DFT results

Calculations on the metal atom (of those within 4 Å) whose 1s level changes most at an O vacancy (charge +2) in amorphous In-Ga-Zn oxide (In:Ga:Zn = 10:1:1) with LAK ΔSCF on r2SCAN geometries (remark: not checked against measurements; a learned potential made the glass; without the cell's charged background, about 0.2 eV higher per unit of positive charge; some sites aren't minima in HSE06; some sites include a lasting rearrangement of the glass) yield an In 3d BE shift vs. the defect-free film's In mean (average of 26 In sites) of 0.35 eV, a minimum In 3d core-level binding-energy shift over 26 In sites (relative to the In mean in the defect-free film) of -0.20 eV, a highest In 3d core-level shift among 26 In sites, relative to the mean In 3d binding energy of the defect-free film of 1.01 eV, a site-averaged In 3d CLS in 4-fold oxygen coordination (5 sites, site BE minus mean In BE in the defect-free film) of 0.53 eV, a site-averaged In 3d CLS in 5-fold oxygen coordination (19 sites, site BE minus mean In BE in the defect-free film) of 0.30 eV and a Zn 2p BE shift vs. the defect-free film's Zn mean (average of 5 Zn sites) of 0.39 eV.
With HSE, we obtain for a Ga–H defect pair (Ga_Al–Hᵢ) in alpha-Al₂O₃ in R3̄c, #167 (total magnetic moment 1 μB for q = -2 and 0 μB for q = -3, metastable configuration at q = -2) (remark: it has rearranged away from the named sites; the pair isn't bound at some charges; such energies were too low in their lab check) a vertical defect-to-conduction-band transition energy, initial charge -3 of 2.73 eV and a classical (Franck-Condon) emission energy for radiative hole capture at charge -3 of 5.38 eV.
Calculations on a native As interstitial (Asᵢ) in GaAs (total magnetic moment 0 μB for q = +1 and 1 μB for q = 0, metastable configuration at q = 0) with DD-r2SCAN + one-dimensional multiphonon theory with HSE06 coupling (remark: one vibration describes it poorly; other routes probably dominate; such values missed their lab check badly, and real capture can be far faster) yield a direct non-radiative multiphonon capture cross-section for electrons at 300 K, defect initially in charge state +1 of 1.5e-16 cm².
With r2SCAN + defect scattering theory, we obtain for interstitial O next to a vacancy of Mo in Al5Mo in R-3c (remark: not checked against measurements) a direction-averaged residual resistivity per atomic percent in the dilute limit of 104 μΩ cm per at.%, an a-axis residual resistivity per atomic percent in the dilute limit of 113 μΩ cm per at.% and a residual resistivity increase per at.% of defects along [001], dilute limit of 87.0 μΩ cm per at.%.
Calculations on a C–Nb defect pair (CO–NbHf) in monoclinic HfO₂ (charge +2, spin 1/2, on the O site with 3 Hf at a mean 2.08 Å, about C1 symmetry, nucleus: Hf with 7 O at 2.04 to 2.29 Å, 3.06 Å from the atom with the most spin) with HSE yield a Voronoi spin population of the atom of 0.006 electrons and an atomic d spin population ρd (PAW sphere) of 0.004 electrons.
Calculations on SiCl₃N(C(CH₃)(NCH(CH₃)₂))(CH(CH₃)₂)* → iPr-amd* + SiCl₃* on Ni/Si-terminated NiSi(010) (axes b < a < c) (iPr-amd: N,N'-diisopropylacetamidinate) with harmonic transition-state theory on optB88-vdW//rev-vdW-DF2 (remark: the same calculation in rev-vdW-DF2 missed its lab check on barriers; the path may rise further; only an estimate, as no saddle converged) yield a log10 of the reverse reaction rate per site in s⁻¹ at unit coverages and 300 °C of -9.9 and a log10 of the reaction probability per incident gas molecule at 300 °C of -4.0.
Calculations on a Zn atom (bonded to 4 O and 1 H; to 4 O without the defect; 1.88 Å from the defect) at an O vacancy with one H 2.1 Å away (charge -1; as H on metal; the missing O was bonded to 1 Ga and 3 Zn; the metals nearest to the vacant site are Ga at 1.7 Å, Zn at 1.8 Å, Zn at 2.0 Å, Zn at 2.6 Å and Zn at 2.7 Å) in amorphous InGaZnO4 (cooled at 270 K/ps) with r²SCAN (remark: not checked against measurements; a learned potential made the glass; it may ionize in a larger cell; metals trap two of the electrons, and in HSE06 such forms are almost never as stable as charge +1; includes a lasting rearrangement of the glass; without the cell's charged background, about 0.2 eV higher per unit of positive charge; with the core hole its sign may differ) yield an initial-state Zn 1s core-level shift (CLS) from the mean Zn binding energy in the defect-free film of -0.05 eV and an initial-state chemical shift of the Zn 1s XPS binding energy from the same atom's defect-free value of -0.04 eV.
Calculations on hexagonal TiB₂(101̄0) surface in P6/mmm, #191 (isostructural with AlB₂, relaxed (1×1) slab 15.7 Å thick, cleaved at a 0.87 Å layer spacing, the two surfaces terminated by B and Ti respectively) with r²SCAN (remark: r2SCAN probably overstates the clean faces' magnetism) yield a work function (on the side cut with B outermost) of 4.69 eV and a work function (on the side cut with Ti outermost) of 3.83 eV.